r²SCAN predicts that the P_Si substitutional defect at the (110) twin boundary in MnP-type NiSi (solute at the most compressed Si site of the GB, 1 atom per 0.68 nm²) (remark: not checked against measurements) has a segregation energy from substitutional solution in the NiSi bulk (negative when the solute is bound) of 0.33 eV.

PBEsol predicts that the Σ13 [-111] symmetric tilt grain boundary with (431) boundary planes in IrAl (CsCl structure) (remark: not checked against measurements) has a γGB of 1.323 J m⁻².